formula; space group; case; theory; remark; result
K5MnZrNbO5F6; P-421m; -; PBEsol+U; without LO-TO splitting; highest phonon wavenumber at q = 0 (without LO–TO splitting) 845 cm⁻¹
Lu₅Y₅Ni₄Pt₄Au₂Sn₂Bi₄Sb₄; I4̄, #82; temperature: 300; DFT (r2SCAN); -; "Γ_4ph/Γ_total of heat-carrying phonons at 300 K (r2SCAN, BTE) 3.0 %; Λ_50 at 300 K (phonon BTE, r2SCAN) 80.6 nm"